Compound	Symmetry	Case	Functional	Result	experiment
AlGaNP	P3m1, No. 156	-	PBEsol	atomic volume 15 Å^3/atom	-
GaN3ScY	Imm2, No. 44	-	r2SCAN	enthalpy of formation -1.3 eV/atom	-
Cd2STe	P3m1	+1.5% biaxial strain in the (0001) plane	PBEsol	ΔE vs. the undeformed cell 2.899 meV/atom; average in-plane stress (σ_xx + σ_yy)/2 (tensile > 0) 1.156 GPa	-
lithium (Li)	Fm-3m, No. 225	-	PBEsol	density of states within about 0.2 eV of the Fermi energy 0.497 states/eV per atom; average Fermi velocity 7.924 10⁵ m/s; shear modulus (VRH average) 5.72 GPa; Young's modulus (Voigt–Reuss–Hill average) 15.08 GPa; c11 16.33 GPa; c12 12.73 GPa	Li (phase not stated): shear modulus = 4.2 GPa (83 K, low reliability), Young's modulus = 11.47 GPa (83 K)